{"compound": "Nb2CoNi3", "space_group": "P63/mmc", "system": "Ru substituting for Co, 1 in 6", "method": "r2SCAN meta-GGA", "remark": "doubtful", "net μ_spin per cell [μB]": 15.21}
{"compound": "CdVO3", "space_group": "Pnma", "system": "neutral O vacancy (4-fold site), 40-atom cell", "method": "HLE16", "net μ_spin per cell [μB]": 8, "maximum local spin moment [μB]": 1.535}
{"compound": "Mg₂GaSbN₄", "space_group": "Pmn2₁, orthorhombic", "system": "Na_Mg defect, 1/8 substitution", "method": "EV93", "net μ_spin per cell [μB]": 0.998, "maximum local spin moment [μB]": 0.229}
{"compound": "Zn₂CrAl₃O₈", "space_group": "R-3m, rhombohedral", "system": "Pb_Cr defect, 1/4 substitution", "method": "HSE06 hybrid DFT", "remark": "doubtful: two programs disagree under PBEsol", "net μ_spin per cell [μB]": 8}
{"compound": "BaSrSi", "space_group": "F-43m, cubic", "system": "neutral V_Si defect, supercell size: 24 atoms", "method": "r²SCAN+D4", "net μ_spin per cell [μB]": 2, "maximum local spin moment [μB]": 0.042}
{"compound": "BaSiP2O8", "space_group": "C2/m", "system": "Br substituting for O (4-fold site), 1 in 24", "method": "r2SCAN meta-GGA", "net μ_spin per cell [μB]": 1, "maximum local spin moment [μB]": 0.197}
{"compound": "Rb₂N₃I", "space_group": "P4/mbm, tetragonal", "system": "Se_I defect, 1/8 substitution", "method": "r²SCAN+D3(BJ)-ATM", "net μ_spin per cell [μB]": 1, "maximum local spin moment [μB]": 0.836}
{"compound": "Pt₃NiO₈", "system": "neutral V_Pt defect in a sheet, supercell size: 36 atoms", "method": "DFT (PBEsol)", "remark": "doubtful: the moment doesn't fit the electron count, so bands are partly filled on this k-mesh", "net μ_spin per cell [μB]": 1.534, "maximum local spin moment [μB]": 0.140}
{"compound": "Hf3CrAl2C2", "space_group": "P3m1", "system": "neutral N interstitial, 32-atom cell", "method": "HISS", "net μ_spin per cell [μB]": 8.266, "maximum local spin moment [μB]": 2.521}
{"compound": "β-NaFeO2-type MgSiN₂", "system": "Au_Si defect, 25% Au-doped", "method": "TASK", "remark": "doubtful: the moment doesn't fit the electron count, so bands are partly filled on this k-mesh", "net μ_spin per cell [μB]": 0.505, "maximum local spin moment [μB]": 0.122}
{"compound": "Pb₂HfSnO₆", "space_group": "R3, rhombohedral", "system": "Al_Pb defect (site 1 of 2), 1/6 substitution", "method": "PBEsol+SOC", "net μ_spin per cell [μB]": 0.996, "maximum local spin moment [μB]": 0.283, "magnitude of the largest atomic orbital magnetic moment [μB]": 0.001}
{"compound": "Na2MnSiO4", "space_group": "Pc", "system": "Sr substituting for Na (site 1 of 2), 1 in 8", "method": "r2SCAN meta-GGA", "remark": "doubtful: the moment doesn't fit the electron count, so bands are partly filled on this k-mesh", "net μ_spin per cell [μB]": 20.11, "maximum local spin moment [μB]": 4.202}